Computed values

Formula; Space group; System; Theory; Remark; Result
monoclinic HfO2; P21/c; C on O's site, threefold O site, charge +4, C relaxed off the site, like an interstitial beside a vacancy; r²SCAN; -; "shortest C–Hf distance among the neighbors of C and of its initial site 2.51 Å; C–Hf bond-stretching force constant (closest Hf atom among the neighbours of C and of its original site) 2.9 eV/Å²; C–Hf distance for the 2nd nearest Hf atom among the neighbors of C and of its initial site 2.52 Å; k_stretch(C–Hf) for the 2nd nearest Hf neighbouring C or its starting site 3.6 eV/Å²; C–Hf distance for the 3rd nearest Hf atom among the neighbors of C and of its initial site 2.65 Å; C–Hf stretching force constant for the 3rd nearest Hf among the neighbors of C and of its initial site 3.4 eV/Å²"
cubic Y6Pt13Al4; Im-3m, No. 229; crystal structure from r2SCAN; HSE06; -; ρλ at constant λ 31.4 ×10⁻¹⁶ Ω m²
R-type BN homobilayer with Ab Bc stacking; -; notation starts at the bottom, capitals mark anions, subject to a perpendicular field D/ε0, positive when directed upward, structure kept fixed, step is the potential change from the lower vacuum to the upper, net of the bare applied-field drop; r2SCAN+rVV10; not checked against measurements; electrostatic potential step Δφ at 2 V/nm 940.1 mV
reaction Ta(NH2)Cp(CO)* → TaCp(NH)(CO)* + H* on N-terminated ε-TaN(10-11); -; -; rev-vdW-DF2; this method puts whole depositions too far uphill; reaction energy relative to isolated adsorbed species, without coadsorbate interactions -0.73 eV
second intermediate in the aqueous cleavage of the Si-O bond of Si(OH)3-OSiF3 (a cluster model of SiO2) by water (helped by H3PO4); -; "3 further explicit waters, etchant at 1 mol/L, associative path; at this point: adduct"; B3LYP-D4/C-PCM; -; silicon–oxygen separation along the bond to the leaving group 1.787 Å
Pca2_1 ZrO2 (101) slab in vacuum (8 cation layers); -; bulk P along [001], H2O surface density of 4 per 37 Å² on each of the two faces; r2SCAN+rVV10; "not checked against measurements; it may have no barrier to the lower form; only metastable"; "interlayer relaxation between cation layers 1 and 2 relative to the bulk (numbered from the positive polar surface) -6.1 %; interlayer relaxation between cation layers 2 and 3 relative to the bulk (numbered from the positive polar surface) 2.3 %; interlayer relaxation between cation layers 3 and 4 relative to the bulk (numbered from the positive polar surface) 1.5 %; interlayer relaxation between cation layers 4 and 5 relative to the bulk (numbered from the positive polar surface) 0.7 %; interlayer relaxation between cation layers 5 and 6 relative to the bulk (numbered from the positive polar surface) 1.2 %; interlayer relaxation between cation layers 6 and 7 relative to the bulk (numbered from the positive polar surface) 0.7 %"
gaseous GaH2(OSiMe3); -; name: dihydrido(trimethylsiloxo)gallium; PBE0-D3(BJ)//ωB97X-D3(BJ); not checked against measurements; "IE_v 9.53 eV; adiabatic ionization potential 8.77 eV; electron affinity E(optimized neutral) − E(optimized anion) 0.46 eV; vertical photodetachment energy of the anion 1.47 eV"
clean (100)-oriented TiN surface; -; "surface Ti atom (bonded to 5 N, and to O of the adsorbate; level with the adsorbate-free surface's top heavy atom; one of 2 alike) beside intact adsorbed CO2, adsorption density 0.86 nm⁻²"; r2SCAN+rVV10; -; "Ti-N bond length (min) 2.00 Å; largest bonded Ti–N distance 2.23 Å; substrate–adsorbate bond distance d(Ti–O) 2.21 Å"
the gas-phase dissociative electron attachment e⁻ + SiH3(SH) → SiH2(SH) + H⁻; -; -; r2SCAN-D4//ωB97X-D3(BJ); not checked against measurements; reaction threshold energy from thermochemistry at 0 K 2.93 eV
4H-SiC; -; W interstitial, 4H polytype, charge +3, spin 1/2, about Cs symmetry, nucleus: C with 3 Si at 1.87 to 1.97 Å and 1 W at 1.98 Å, 1.98 Å from the atom with the most spin; PBEsol on HSE06 geometries; -; "carbon-13 contact hyperfine coupling -0.91 MHz; anisotropic ¹³C HFC A_aniso (A∥ = A_iso + 2A_aniso) 12.0 MHz; Voronoi spin population of the atom 0.122 electrons"
SiO2(101) (α-cristobalite, OCH3 coverage 4.9 nm⁻²); -; reaction OMe* + BuSH → SBu* + MeOH (BuSH = butanethiol), supercell area of 1.63 nm²; rev-vdW-DF2//r2SCAN+rVV10; not checked against measurements; "ΔE_rxn (separated reactants → adsorbed products) -0.01 eV; reaction energy including product desorption, relative to the separated reactants 0.36 eV; product desorption energy 0.37 eV"
orthorhombic-phase (100) Hf0.5Zr0.5O2 on top of a-SiO2; -; "O atom (bonded to 1 H at 0.97 Å, 1 Zr at 2.13 Å and 1 Hf at 2.18 Å; bonded to the added H; 1.1 Å into the orthorhombic Hf0.5Zr0.5O2 from the interface) at interstitial H (charge +1; 0.4 Å into the orthorhombic Hf0.5Zr0.5O2 from the interface) in a stack"; r2SCAN ΔSCF on HSE06 geometries; "atoms' shifts narrowly missed their lab check; one small model of the interface; the alloy is an ordered stand-in"; O 1s BE shift vs. the same atom without the defect 2.34 eV